With transition-state theory on r2SCAN+rVV10, we obtain for GeCl4 adsorbed on a-Al₂O₃ with a surface OH coverage of 7.2 per nm² (1.11 nm² supercell, gas pressure 10 Pa) (remark: not checked against measurements; includes a surface proton's move; one patch of a glass that a learned potential made; the slab has a lower form) a common logarithm of the fraction of sites occupied by the intact molecule at equilibrium at 250 °C, disregarding reactions of -5.4.

With B2GP-PLYP-D3(BJ)//ωB97X-D3(BJ), we obtain for the gas-phase dissociation GeCl2Br → GeClBr + Cl (remark: not checked against measurements) a bond dissociation energy (BDE) at 0 K of 1.96 eV.